DFT results

Compound & Symmetry & Functional & Remark & ΔE_f [eV/atom] & lab value \\
\hline
MgZnHg2SeTe3 & No. 38 & DFT-HSE06 & - & -0.59 & - \\
ZnPb2Sn2Te5 & No. 160 & DFT-r2SCAN & doubtful: this method may have relaxed the cell to another structure than the given one & -0.34 & - \\
Pd3Ag6Sn2Bi & No. 156 & DFT-r2SCAN & - & -0.10 & - \\
NiPt3S4 & No. 69 & DFT-PBEsol & - & -0.43 & - \\
VWMoMn & P42/mmc & MACE-MPA-0 (machine-learned potential) & - & -0.07 & - \\
C12H8Br2AgN4 & No. 2 & rVV10 & doubtful: the cells may be in different spin or electronic states, so their differences needn't come from the stated change & -0.03 & - \\
Mg3Pd4Hg2 & No. 164 & DFT-HSE06 & - & -0.62 & - \\
GeBi2Te4 & No. 119 & DFT (LDA) & - & -0.04 & GeBi2Te4 (R-3m): formation enthalpy = -114 kJ/mol \\